{"formula": "tetragonal Rh5Sc2SiB2", "sg": "P4/mbm", "xc": "r2SCAN meta-GGA", "elongation of the equilibrium morphology": 1, "equilibrium morphology flatness": 1.11, "fractional area of the dominant set of symmetry-equivalent faces on the Wulff polyhedron [%]": 43, "mean specific surface energy of the Wulff polyhedron [J/m²]": 2.07, "formation energy ΔE_f for a 5 nm crystallite [eV atom⁻¹]": -0.765, "Wulff shape sphericity Ψ": 0.95}
{"formula": "orthorhombic WBa2O5", "sg": "Pnma", "xc": "r2SCAN meta-GGA", "elongation of the equilibrium morphology": 1.476, "equilibrium morphology flatness": 1.11, "fractional area of the dominant set of symmetry-equivalent faces on the Wulff polyhedron [%]": 42, "mean specific surface energy of the Wulff polyhedron [J/m²]": 0.58, "formation energy ΔE_f for a 5 nm crystallite [eV atom⁻¹]": -2.875, "Wulff shape sphericity Ψ": 0.89}
{"formula": "tetragonal CdLi2SiSe4", "sg": "I-42m", "xc": "r2SCAN+rVV10", "remark": "with most of the surface rearranged", "elongation of the equilibrium morphology": 1, "equilibrium morphology flatness": 1.21, "fractional area of the dominant set of symmetry-equivalent faces on the Wulff polyhedron [%]": 32, "mean specific surface energy of the Wulff polyhedron [J/m²]": 0.58, "formation energy ΔE_f for a 5 nm crystallite [eV atom⁻¹]": -0.842, "Wulff shape sphericity Ψ": 0.97}
{"formula": "monoclinic FeZr3Si3", "sg": "C2/m", "xc": "r2SCAN meta-GGA", "elongation of the equilibrium morphology": 1.05, "equilibrium morphology flatness": 1.01, "fractional area of the dominant set of symmetry-equivalent faces on the Wulff polyhedron [%]": 15, "mean specific surface energy of the Wulff polyhedron [J/m²]": 1.967, "formation energy ΔE_f for a 5 nm crystallite [eV atom⁻¹]": -0.595, "Wulff shape sphericity Ψ": 0.95}
{"formula": "trigonal Cu2IrSc3", "sg": "P-3m1", "xc": "r2SCAN meta-GGA", "elongation of the equilibrium morphology": 1, "equilibrium morphology flatness": 1, "mean specific surface energy of the Wulff polyhedron [J/m²]": 1.53, "formation energy ΔE_f for a 5 nm crystallite [eV atom⁻¹]": -0.386, "Wulff shape sphericity Ψ": 0.94}
{"formula": "Ruddlesden-Popper TiSr2O4", "xc": "r2SCAN+U", "elongation of the equilibrium morphology": 1, "equilibrium morphology flatness": 1.26, "fractional area of the dominant set of symmetry-equivalent faces on the Wulff polyhedron [%]": 38, "mean specific surface energy of the Wulff polyhedron [J/m²]": 0.97, "formation energy ΔE_f for a 5 nm crystallite [eV atom⁻¹]": -3.258, "Wulff shape sphericity Ψ": 0.88}
{"formula": "cubic Mg2GeO4", "sg": "Fd-3m", "xc": "r2SCAN meta-GGA", "remark": "with most of the surface rearranged", "elongation of the equilibrium morphology": 1, "equilibrium morphology flatness": 1, "fractional area of the dominant set of symmetry-equivalent faces on the Wulff polyhedron [%]": 43, "mean specific surface energy of the Wulff polyhedron [J/m²]": 1.83, "formation energy ΔE_f for a 5 nm crystallite [eV atom⁻¹]": -2.432, "Wulff shape sphericity Ψ": 0.958}
{"formula": "Rh2NbGa", "sg": "I4/mmm", "xc": "r2SCAN+rVV10", "elongation of the equilibrium morphology": 1, "equilibrium morphology flatness": 1.01, "mean specific surface energy of the Wulff polyhedron [J/m²]": 2.404, "formation energy ΔE_f for a 5 nm crystallite [eV atom⁻¹]": -0.410, "Wulff shape sphericity Ψ": 0.93}
{"formula": "breyite (CaSiO3)", "sg": "P-1", "xc": "r2SCAN meta-GGA", "elongation of the equilibrium morphology": 1.25, "equilibrium morphology flatness": 1.5, "fractional area of the dominant set of symmetry-equivalent faces on the Wulff polyhedron [%]": 44, "mean specific surface energy of the Wulff polyhedron [J/m²]": 0.68, "formation energy ΔE_f for a 5 nm crystallite [eV atom⁻¹]": -3.184, "Wulff shape sphericity Ψ": 0.795}
{"formula": "monoclinic CdP4", "sg": "P21/c", "xc": "r2SCAN+rVV10", "elongation of the equilibrium morphology": 1.04, "equilibrium morphology flatness": 1.3, "fractional area of the dominant set of symmetry-equivalent faces on the Wulff polyhedron [%]": 21, "mean specific surface energy of the Wulff polyhedron [J/m²]": 0.78, "formation energy ΔE_f for a 5 nm crystallite [eV atom⁻¹]": -0.009, "Wulff shape sphericity Ψ": 0.94}
{"formula": "Cu4TeSe3", "sg": "Pmn21", "xc": "r2SCAN+rVV10", "remark": "with most of the surface rearranged", "elongation of the equilibrium morphology": 1.02, "equilibrium morphology flatness": 1.148, "fractional area of the dominant set of symmetry-equivalent faces on the Wulff polyhedron [%]": 22, "mean specific surface energy of the Wulff polyhedron [J/m²]": 0.48, "formation energy ΔE_f for a 5 nm crystallite [eV atom⁻¹]": -0.045, "Wulff shape sphericity Ψ": 0.96}
{"formula": "monoclinic Ga3Co7", "sg": "C2/m", "xc": "r2SCAN meta-GGA", "elongation of the equilibrium morphology": 1.02, "equilibrium morphology flatness": 1.028, "mean specific surface energy of the Wulff polyhedron [J/m²]": 1.93, "formation energy ΔE_f for a 5 nm crystallite [eV atom⁻¹]": 0.070, "Wulff shape sphericity Ψ": 0.93}
{"formula": "Mn2ScO6", "sg": "P-31m", "xc": "r2SCAN meta-GGA", "remark": "with most of the surface rearranged", "elongation of the equilibrium morphology": 1}
{"formula": "Y2Ag3", "sg": "I4/mmm", "xc": "r2SCAN meta-GGA", "elongation of the equilibrium morphology": 1, "equilibrium morphology flatness": 1, "fractional area of the dominant set of symmetry-equivalent faces on the Wulff polyhedron [%]": 23, "mean specific surface energy of the Wulff polyhedron [J/m²]": 1.12, "formation energy ΔE_f for a 5 nm crystallite [eV atom⁻¹]": -0.104, "Wulff shape sphericity Ψ": 0.96}
{"formula": "Ac4N3", "sg": "R-3m", "xc": "r2SCAN+D4", "elongation of the equilibrium morphology": 1, "equilibrium morphology flatness": 1.24, "fractional area of the dominant set of symmetry-equivalent faces on the Wulff polyhedron [%]": 31, "mean specific surface energy of the Wulff polyhedron [J/m²]": 0.93, "formation energy ΔE_f for a 5 nm crystallite [eV atom⁻¹]": -0.995, "Wulff shape sphericity Ψ": 0.94}
{"formula": "Sc4TeS2", "sg": "R-3m", "xc": "r2SCAN meta-GGA", "elongation of the equilibrium morphology": 1.04, "equilibrium morphology flatness": 1, "fractional area of the dominant set of symmetry-equivalent faces on the Wulff polyhedron [%]": 94, "mean specific surface energy of the Wulff polyhedron [J/m²]": 0.66, "formation energy ΔE_f for a 5 nm crystallite [eV atom⁻¹]": -1.421, "Wulff shape sphericity Ψ": 0.83}
{"formula": "monoclinic Ba2GeAs2", "sg": "P21/c", "xc": "r2SCAN+rVV10", "elongation of the equilibrium morphology": 1.02, "equilibrium morphology flatness": 1.083, "fractional area of the dominant set of symmetry-equivalent faces on the Wulff polyhedron [%]": 21, "mean specific surface energy of the Wulff polyhedron [J/m²]": 0.65, "formation energy ΔE_f for a 5 nm crystallite [eV atom⁻¹]": -0.951, "Wulff shape sphericity Ψ": 0.94}
{"formula": "orthorhombic TiLu2O5", "sg": "Cmcm", "xc": "r2SCAN meta-GGA", "elongation of the equilibrium morphology": 1.03, "equilibrium morphology flatness": 1.38, "fractional area of the dominant set of symmetry-equivalent faces on the Wulff polyhedron [%]": 50, "mean specific surface energy of the Wulff polyhedron [J/m²]": 0.943, "formation energy ΔE_f for a 5 nm crystallite [eV atom⁻¹]": -3.519, "Wulff shape sphericity Ψ": 0.86}
{"formula": "tetragonal La5SrSe8", "sg": "I-4", "xc": "r2SCAN+rVV10", "elongation of the equilibrium morphology": 1, "equilibrium morphology flatness": 1.01, "mean specific surface energy of the Wulff polyhedron [J/m²]": 0.81, "formation energy ΔE_f for a 5 nm crystallite [eV atom⁻¹]": -2.186, "Wulff shape sphericity Ψ": 0.97, "contribution of {001} to the surface area of the equilibrium crystal shape (ECS) [%]": 5.5}
{"formula": "Nb2Mn3Al", "sg": "P63/mmc", "xc": "r2SCAN meta-GGA", "elongation of the equilibrium morphology": 1, "equilibrium morphology flatness": 1, "fractional area of the dominant set of symmetry-equivalent faces on the Wulff polyhedron [%]": 29, "mean specific surface energy of the Wulff polyhedron [J/m²]": 2.28, "formation energy ΔE_f for a 5 nm crystallite [eV atom⁻¹]": 0.068, "Wulff shape sphericity Ψ": 0.98}
{"formula": "monoclinic Cr5S8", "sg": "C2/m", "xc": "r2SCAN meta-GGA", "elongation of the equilibrium morphology": 1.33, "equilibrium morphology flatness": 1.02, "fractional area of the dominant set of symmetry-equivalent faces on the Wulff polyhedron [%]": 63, "mean specific surface energy of the Wulff polyhedron [J/m²]": 0.61, "formation energy ΔE_f for a 5 nm crystallite [eV atom⁻¹]": -0.882, "Wulff shape sphericity Ψ": 0.85}
{"formula": "Ti2Cu", "sg": "I4/mmm", "xc": "r2SCAN+rVV10", "elongation of the equilibrium morphology": 1, "equilibrium morphology flatness": 1.1, "fractional area of the dominant set of symmetry-equivalent faces on the Wulff polyhedron [%]": 36, "mean specific surface energy of the Wulff polyhedron [J/m²]": 2.40, "formation energy ΔE_f for a 5 nm crystallite [eV atom⁻¹]": 0.166, "Wulff shape sphericity Ψ": 0.96}
{"formula": "orthorhombic ZnZr2N", "sg": "Cmcm", "xc": "r2SCAN meta-GGA", "elongation of the equilibrium morphology": 1.05, "equilibrium morphology flatness": 1.077, "fractional area of the dominant set of symmetry-equivalent faces on the Wulff polyhedron [%]": 33, "mean specific surface energy of the Wulff polyhedron [J/m²]": 1.77, "formation energy ΔE_f for a 5 nm crystallite [eV atom⁻¹]": -0.926, "Wulff shape sphericity Ψ": 0.92}
{"formula": "orthorhombic AlV5C2", "sg": "Immm", "xc": "r2SCAN meta-GGA", "elongation of the equilibrium morphology": 1.1, "equilibrium morphology flatness": 1.044, "fractional area of the dominant set of symmetry-equivalent faces on the Wulff polyhedron [%]": 25, "mean specific surface energy of the Wulff polyhedron [J/m²]": 2.61, "formation energy ΔE_f for a 5 nm crystallite [eV atom⁻¹]": -0.204, "Wulff shape sphericity Ψ": 0.95}
{"formula": "triclinic Sc5C2Br9", "sg": "P-1", "xc": "r2SCAN meta-GGA", "remark": "with most of the surface rearranged", "elongation of the equilibrium morphology": 2.16, "equilibrium morphology flatness": 1.03, "fractional area of the dominant set of symmetry-equivalent faces on the Wulff polyhedron [%]": 32, "mean specific surface energy of the Wulff polyhedron [J/m²]": 0.142, "formation energy ΔE_f for a 5 nm crystallite [eV atom⁻¹]": -1.585, "Wulff shape sphericity Ψ": 0.80}
{"formula": "orthorhombic InAsSe", "sg": "Pnma", "xc": "r2SCAN+rVV10", "elongation of the equilibrium morphology": 1.09, "equilibrium morphology flatness": 3.01, "fractional area of the dominant set of symmetry-equivalent faces on the Wulff polyhedron [%]": 60, "mean specific surface energy of the Wulff polyhedron [J/m²]": 0.37, "formation energy ΔE_f for a 5 nm crystallite [eV atom⁻¹]": -0.313, "Wulff shape sphericity Ψ": 0.741}
{"formula": "tetragonal Cu4CaP2", "sg": "P42/mnm", "xc": "r2SCAN+rVV10", "elongation of the equilibrium morphology": 1, "equilibrium morphology flatness": 1.04, "mean specific surface energy of the Wulff polyhedron [J/m²]": 1.273, "formation energy ΔE_f for a 5 nm crystallite [eV atom⁻¹]": -0.379, "Wulff shape sphericity Ψ": 0.95}
{"formula": "monoclinic Sc6S5", "sg": "C2/m", "xc": "r2SCAN+rVV10", "elongation of the equilibrium morphology": 1, "equilibrium morphology flatness": 1, "fractional area of the dominant set of symmetry-equivalent faces on the Wulff polyhedron [%]": 67, "mean specific surface energy of the Wulff polyhedron [J/m²]": 0.875, "formation energy ΔE_f for a 5 nm crystallite [eV atom⁻¹]": -1.813, "Wulff shape sphericity Ψ": 0.81}
{"formula": "rhombohedral TaNaN2", "sg": "R-3m", "xc": "r2SCAN+rVV10", "elongation of the equilibrium morphology": 1, "equilibrium morphology flatness": 1.05, "fractional area of the dominant set of symmetry-equivalent faces on the Wulff polyhedron [%]": 85, "mean specific surface energy of the Wulff polyhedron [J/m²]": 1.16, "formation energy ΔE_f for a 5 nm crystallite [eV atom⁻¹]": -1.041, "Wulff shape sphericity Ψ": 0.84}
{"formula": "tetragonal SnNi2Hf2", "sg": "P42/mnm", "xc": "r2SCAN meta-GGA", "elongation of the equilibrium morphology": 1, "equilibrium morphology flatness": 1.032, "fractional area of the dominant set of symmetry-equivalent faces on the Wulff polyhedron [%]": 31, "mean specific surface energy of the Wulff polyhedron [J/m²]": 1.90, "formation energy ΔE_f for a 5 nm crystallite [eV atom⁻¹]": -0.335, "Wulff shape sphericity Ψ": 0.97}
{"formula": "monoclinic VCaF5", "sg": "C2/c", "xc": "r2SCAN meta-GGA", "elongation of the equilibrium morphology": 1.02, "equilibrium morphology flatness": 1.25, "fractional area of the dominant set of symmetry-equivalent faces on the Wulff polyhedron [%]": 47, "mean specific surface energy of the Wulff polyhedron [J/m²]": 0.599, "formation energy ΔE_f for a 5 nm crystallite [eV atom⁻¹]": -3.622, "Wulff shape sphericity Ψ": 0.89}
{"formula": "rhombohedral RhNdBr", "sg": "R-3m", "xc": "rev-vdW-DF2", "elongation of the equilibrium morphology": 1, "equilibrium morphology flatness": 9.12, "fractional area of the dominant set of symmetry-equivalent faces on the Wulff polyhedron [%]": 82, "mean specific surface energy of the Wulff polyhedron [J/m²]": 0.26, "Wulff shape sphericity Ψ": 0.47}